Si(110), with one H on each top Si atom, etch step (*Si)(*SiH)2SiH + H2(g) → (*Si)(*SiH)SiH2 + *SiH2 (H2 breaking the Si-Si chain bond), 1.25 nm² cell | HSE06-D3(BJ)//r2SCAN+rVV10 with a ωB97M-V cluster correction (remark: r2SCAN+rVV10 missed its lab check on barriers) | intrinsic activation barrier (referenced to the adsorbed reactants): 3.13 eV | transition state energy E$_{TS}$ referenced to the free reactants: 3.09 eV | reverse activation energy: 2.43 eV
amorphous SiO$_{2}$ surface bearing 4.1 OH groups per nm², reaction O-H* + RuCpEt(CO)2 → O-Ru(C5H5)(CO)2* + C2H6 (RuCpEt(CO)2 = dicarbonyl(cyclopentadienyl)(ethyl)ruthenium), supercell area of 1.45 nm² | optB88-vdW//r2SCAN+rVV10 (remark: r2SCAN+rVV10 missed its lab check on barriers; an approximate top, which may be no true saddle; one patch of a glass that a learned potential made; the slab has a lower form) | ΔE‡ (from the adsorbed state): 1.16 eV | ΔE$_{TS}$ (vs. separated reactants): -0.15 eV
amorphous HfO$_{2}$ surface bearing 6.7 OH groups per nm², reaction C2H2N3* + H* → triazole at a full inhibitor layer of 1,2,4-triazole (bound by triazole + OH* → C2H2N3* + H2O; 4.2 per nm²), supercell area of 1.19 nm² | r2SCAN+rVV10 (remark: this method missed its lab check on layers' densities and losses; one patch of a glass that a learned potential made; other bonds change too) | activation energy E$_{a}$: 1.21 eV | reaction energy ΔE, products in the adsorbed state: 0.36 eV | E$_{rxn}$, separated final state: 1.97 eV | desorption energy of the gaseous by-product: 1.61 eV
amorphous Si$_{3}$N$_{4}$ with 4.3×10¹⁴ cm⁻² NH$_{2}$ and 4.3×10¹⁴ cm⁻² NH, reaction N-H* + Ru(EtCp)2 → N-Ru(EtCp)* + EtCpH (Ru(EtCp)2 = bis(ethylcyclopentadienyl)ruthenium), supercell area of 1.16 nm² | ωB97M-V//r2SCAN+rVV10 (remark: r2SCAN+rVV10 missed its lab check on barriers; a higher saddle may lie on the way; a lower path may exist; crowded by its periodic images; its edge-sharing tetrahedra may be unusually reactive; one patch of a glass that a learned potential made; the slab has a lower form) | ΔE‡ (from the adsorbed state): 3.03 eV
bare TiN(100), reaction BuSH → SH* + C4H9* (BuSH = butanethiol), 1.16 nm² cell | r2SCAN+rVV10 (remark: this method missed its lab check on barriers) | ΔE‡ (from the adsorbed state): 0.97 eV | ΔE$_{TS}$ (vs. separated reactants): -0.10 eV
pristine In$_{0.5}$Ga$_{0.5}$As(001) c(4×4)β, reaction 2 As (top layer) → As2(g) + a dimer vacancy (desorption of a group V dimer) at the two atoms of one dimer (bare As and bare As), central dimer of the block, 1.38 nm² surface cell | RPBE//r2SCAN+rVV10 (remark: not checked against measurements; for the first to leave a perfect terrace; no saddle was found; one random arrangement of the alloy) | barrier height: 2.88 eV
hydroxylated Al$_{2}$O$_{3}$(0001) facet (alpha phase, bridge-site OH at 15.3 per nm²), etch step *Al + *OH + HCl(g) + H2O(g) → *Al-Cl + H2O(g) + H2O(g) (HCl turning OH into H2O, with H2O as the proton's relay), cell area 1.37 nm² | r2SCAN+rVV10 (remark: not checked against measurements; a barrierless path may exist; a higher saddle may lie on the way; a lower path may exist; the saddle covers only a later part of the step; the saddle may be that of another motion) | ΔE‡ relative to the initial state: 1.12 eV | apparent activation barrier relative to the separated reactants: -0.32 eV | highest overall barrier between any state and a later state, with the desorption step counted: 1.79 eV
Si$_{0.5}$Ge$_{0.5}$(100) (2×1) reconstruction with one F on each atom of the dimers, etch step (*Si)2(*SiF)GeF + F(g) → (*Si)2GeF2 + *SiF• (F• breaking the Ge-Si dimer bond, from the Ge side), site with one Ge atom initially bonded to one F (1.74 Å) and three Si (2.40, 2.41, 2.46 Å), 1.22 nm² surface cell | rev-vdW-DF2//r2SCAN+rVV10 (remark: r2SCAN+rVV10 missed its lab check on barriers; a barrierless path may exist; its electronic state is in doubt; one random arrangement of the alloy; semilocal DFT tends to lower or remove radicals' barriers) | ΔE‡ relative to the initial state: 0.17 eV | apparent activation barrier relative to the separated reactants: -3.03 eV | reverse activation energy: 0.31 eV
clean In$_{2}$O$_{3}$(111) surface of the bixbyite phase, ligand transfer O* + BBr3 → O-BBr2* + Br*, which hands Br to a top In atom (originally bonded to 5 O), cell area 1.78 nm² | RPBE//r2SCAN+rVV10 (remark: not checked against measurements; a higher saddle may lie on the way; the barrier may be largely the molecule's release from another site; the ligand ends on another atom; the saddle covers only a later part of the step) | ΔE‡ relative to the adsorbed state: 0.65 eV | apparent activation barrier relative to the separated reactants: -0.64 eV
otherwise H-covered Ge (001)-2×1 surface with +1.5% in-plane lattice strain, reaction Cl* + H* → HCl(g) (recombinative desorption) with one atom from each of two neighbouring top atoms that aren't dimerised (GeH-Cl and GeH-H), surface supercell of 2.64 nm² | RPBE//r2SCAN+rVV10 (remark: r2SCAN+rVV10 missed its lab check on barriers; a lower path may exist) | barrier height: 1.70 eV | reverse barrier from the adsorbed products: 1.47 eV
4H-SiC(0001), with one H on each top Si atom, etch step (*C)3SiH + CH3(g) → (*C)3Si• + CH4(g) (CH3• taking H), 0.98 nm² cell | HSE06-D3(BJ)//r2SCAN+rVV10 with a ωB97M-V cluster correction (remark: r2SCAN+rVV10 missed its lab check on barriers; on the hexagonally stacked one of this polytype's two terraces; semilocal DFT tends to lower or remove radicals' barriers) | intrinsic activation barrier (referenced to the adsorbed reactants): 0.29 eV | transition state energy E$_{TS}$ referenced to the free reactants: 0.18 eV | reverse barrier from the adsorbed products: 0.91 eV | maximum energy increase from any state to any later state along the reaction path, counting desorption: 0.29 eV
amorphous WO$_{3}$ surface bearing 4.1 OH groups per square nanometer, a model of the native oxide on W metal, reaction Ru(dmbd)(CO)3 → C9H9O3Ru* + H* (by C-H scission; Ru(dmbd)(CO)3 = tricarbonyl(2,3-dimethylbutadiene)ruthenium), supercell area of 1.46 nm² | optB88-vdW//r2SCAN+rVV10 (remark: r2SCAN+rVV10 missed its lab check on barriers; one patch of a glass that a learned potential made) | ΔE‡ (from the adsorbed state): 2.13 eV | ΔE$_{TS}$ (vs. separated reactants): 1.13 eV
F-covered monoclinic ZrO$_{2}$($\bar{1}$11), 18.0 F atoms/nm², ligand transfer F* + BCl3 → Cl* + BFCl2, which hands Cl to a top Zr atom (originally bonded to 5 F and 3 O), cell area 1.33 nm² | HSE06-D3(BJ)//r2SCAN+rVV10 (remark: r2SCAN+rVV10 missed its lab check on barriers; a higher saddle may lie on the way; the starting site has a lower form; the surface is metastable, as it has a lower form) | ΔE‡ relative to the adsorbed state: 0.52 eV | apparent activation barrier relative to the separated reactants: 0.00 eV | energy barrier of the back reaction from an intermediate: 0.18 eV
clean Si0.75Ge0.25(001)-2×1, strained to the lattice of Si (−1.0%), reaction GeH4(g) → GeH3* + H* (dissociative adsorption) at the two atoms of one dimer (bare Si and bare Si), 2.36 nm² cell | rev-vdW-DF2//r2SCAN+rVV10 (remark: r2SCAN+rVV10 missed its lab check on barriers; one random arrangement of the alloy) | transition-state energy relative to the adsorbed state: 0.39 eV | relative energy of the transition state (zero = separated reactants): 0.03 eV | reverse activation energy: 2.13 eV